Compound & System & Functional & Remark & Result \\
\hline
otherwise H-covered Si(001)-2×1 with rebonded SB steps & reaction PH3(g) → PH2* + H* (dissociative adsorption) at the two atoms of the upper terrace's last dimer (bare Si and bare Si), 4.73 nm² cell & transition-state theory on HSE06-D3(BJ)//r2SCAN+rVV10 & r2SCAN+rVV10 missed its lab check on barriers & log10 of the gas-surface reaction rate in s⁻¹ per free site at a reactant gas pressure of 1 Torr and 600 °C 4.6; log10 of the gas-surface reaction rate in s⁻¹ per free site at a reactant gas pressure of 1 Torr and 800 °C 4.2; log10 of the gas-surface reaction rate in s⁻¹ per free site at a reactant gas pressure of 1 Torr and 1000 °C 4.0; log10 k (s⁻¹) for barrier crossing from the adsorbed state, 400 °C 8.8; log10 k (s⁻¹) for barrier crossing from the adsorbed state, 600 °C 9.6; log10 k (s⁻¹) for barrier crossing from the adsorbed state, 800 °C 10.2 \\
a-SiO₂ surface, OH coverage 4.1 nm⁻² & etch step (*O)SiF3 + H2O(g) → *OH + SiF3(OH)(g) (H2O breaking the last Si-O back bond; once the site has reacted with 2 HF), initial first coordination shell of one Si: F at 1.57, 1.57, 1.57 Å and O at 1.59 Å, in-plane cell area 1.45 nm² & transition-state theory on ωB97M-V//r2SCAN+rVV10 & r2SCAN+rVV10 missed its lab check on barriers; one patch of a glass that a learned potential made; one site of one small amorphous model; the surface is metastable, as it has a lower form & log10 of the rate of passing over the activation barrier in s⁻¹ per available site, gas reactant at 1 Torr, 250 °C -6.0; log10 of the rate of passing over the activation barrier in s⁻¹ per available site, gas reactant at 1 Torr, 600 °C -3.0; log10 k (k in s⁻¹) at 25 °C, starting from the adsorbed state -12.7; log10 k (k in s⁻¹) at 250 °C, starting from the adsorbed state -2.2; log10 k (k in s⁻¹) at 600 °C, starting from the adsorbed state 3.4 \\
H-covered Si(001)-2×1 & reaction AsH3(g) + H* → AsH2* + H2(g) (exchange with a surface group; the two bonds swap partners) at a surface Ge atom next to Ge, 2.36 nm² cell & transition-state theory on ωB97M-V//r2SCAN+rVV10 with a CCSD(T) cluster correction & not checked against measurements & log10 of the gas-surface reaction rate in s⁻¹ per free site at a reactant gas pressure of 1 Torr and 400 °C -12.4; log10 of the gas-surface reaction rate in s⁻¹ per free site at a reactant gas pressure of 1 Torr and 600 °C -8.7; log10 of the gas-surface reaction rate in s⁻¹ per free site at a reactant gas pressure of 1 Torr and 800 °C -6.4; log10 of the gas-surface reaction rate in s⁻¹ per free site at a reactant gas pressure of 1 Torr and 1000 °C -4.8; log10 k (s⁻¹) for barrier crossing from the adsorbed state, 400 °C -4.5 \\
(110)-oriented germanium in which every top surface atom carries one H atom & etch step (*Ge)(*GeH)2GeH + MeOH(g) → (*Ge)(*GeH)2Ge(OCH3) + H2(g) (MeOH replacing H), A_cell = 1.36 nm² & transition-state theory on RPBE//r2SCAN+rVV10 & r2SCAN+rVV10 missed its lab check on barriers & log₁₀[r(1 Torr, 25 °C)/s⁻¹] for reaction from the gas phase (r per free site) -29.8; log₁₀[r(1 Torr, 250 °C)/s⁻¹] for reaction from the gas phase (r per free site) -16.0; log₁₀[r(1 Torr, 600 °C)/s⁻¹] for reaction from the gas phase (r per free site) -8.5 \\